DFT results

Formula  Symmetry  Method  Result
Sr2Mg3O5  Immm  r2SCAN  volume 12.5 Å³ per atom
V3Ti2S6  No. 148  r2SCAN  shear modulus 64 GPa; Young's modulus 156 GPa
AlGe5Bi2  Cm  r²SCAN+rVV10  density 6.55 g/cm³; energy above competing phases 54 meV/atom; cohesive energy 3.59 eV/atom; states at Fermi level 0.11 per eV per atom
In5Sb6  No. 164  r²SCAN+rVV10  volume 34.5 Å³ per atom